Simulation summary

| crystal | space group | system | theory | remark | substitution energy [eV] |
|---|---|---|---|---|---|
| B2 CoAl | Pm-3m, cubic | Mn-on-Al substitution (MnAl), 1/16 substitution | MS-PBEl | doubtful: it includes the strain energy of another functional's geometry | 0.93 |
| Ge1 Si4 Sn1 | P3m1, trigonal | In-on-Ge substitution (InGe) (next to 1 Ge and 3 Si), 1/6 substitution | PBEsol | - | 0.51 |
| Cu3 P1 Se4 | I-42m, tetragonal | Si-on-P substitution (SiP), 1/4 substitution | HSE06 | doubtful: it includes the strain energy of another functional's geometry | -0.86 |
| Cr1 Mg1 S4 Sc1 | Imma, orthorhombic | Ti-on-Sc substitution (TiSc), 1/4 substitution | TM | doubtful: it includes the strain energy of another functional's geometry | 1.56 |
| N4 Ta2 Ti1 Zr1 | Pmm2, orthorhombic | Pb-on-Ti substitution (PbTi), 1/4 substitution | PBEsol | - | 7.20 |
| fergusonite GdNbO4 | - | Ti-on-Gd substitution (TiGd), 1/4 substitution | HSE06 | doubtful: it includes the strain energy of another functional's geometry | 2.98 |
| Ge2Se3 | R-3m | P substituting for Se (6-fold site), 1 in 21 | PBEsol | doubtful: it includes the strain energy of another functional's geometry | 0.53 |
| Pb4SSe3 | P-1 | Te substituting for S, 1 in 4 | r²SCAN | - | 0.52 |
| C1 In1 Sc3 | R-3m, rhombohedral | B-on-C substitution (BC), 1/7 substitution | HSE06 | - | 1.75 |
| rhombohedral double perovskite Ba2BiTaO6 | - | In-on-Bi substitution (InBi), 1/4 substitution | BLYP | doubtful: it includes the strain energy of another functional's geometry | -0.89 |
| Ir7 Si6 Ti4 | Im-3m, cubic | Mg-on-Ti substitution (MgTi), 1/8 substitution | r2SCAN+D3(BJ)-ATM | - | 0.50 |
| C5 Nb2 Ti2 W1 | R3m, rhombohedral | Hf-on-Nb substitution (HfNb) (site 2 of 2), 1/8 substitution | r2SCAN+SOC | - | -0.80 |
| Al2 Ga1 P1 Sb2 | P3m1, trigonal | Mg-on-Al substitution (MgAl) (next to 4 Sb), 1/18 substitution | r²SCAN | - | 0.48 |
| palmierite-type Ba3V2O8 | - | Ir-on-vanadium substitution (Ir_{V}), 1/8 substitution | r²SCAN | - | 9.00 |
| Ca2RhAl3 | R-3m | Ta substituting for Ca, 1 in 8 | r2SCAN+SOC | - | 1.23 |
| Cu2CdSiSe4 | Pmn21 | Ru substituting for Cd, 1 in 4 | HSE06 | - | 2.74 |
| Ti2HgCl4 | P-1 | S substituting for Cl (site 2 of 2), 1 in 16 | SevenNet-0 (machine-learned potential) | doubtful: it includes the strain energy of another functional's geometry | 0.25 |
| Al4 Co2 Cu1 Ni1 | Amm2, orthorhombic | In-on-Al substitution (InAl) (site 1 of 2), 1/16 substitution | r²SCAN | - | 1.72 |
| Fe2 Pd5 | P-1, triclinic | Al-on-Fe substitution (AlFe), 1/8 substitution | LDA | doubtful: it includes the strain energy of another functional's geometry | -2.30 |
| mitrofanovite Pt3Te4 | - | I-on-Te substitution (ITe) (site 1 of 2), 1/16 substitution | HSE06 | doubtful: it includes the strain energy of another functional's geometry | 0.79 |
| Br6 Cs2 Ir1 Li1 | P-3m1, trigonal | Se-on-Br substitution (SeBr), 1/18 substitution | SCAN+rVV10 | doubtful: it includes the strain energy of another functional's geometry | 1.85 |
| Fe1 La2 Li1 O6 | R-3, rhombohedral | Bi-on-Fe substitution (BiFe), 1/4 substitution | r²SCAN | not the ground state; doubtful | 2.81 |
| NiCu6Al | P4/mmm | Au substituting for Cu (next to 2 Al, 8 Cu and 2 Ni), 1 in 24 | r²SCAN | - | 0.04 |
| Mn5 Ni1 S8 | I-4m2, tetragonal | Co-on-Mn substitution (CoMn) (6-fold site), 1/10 substitution | SevenNet-l3i5 (machine-learned potential) | - | 0.37 |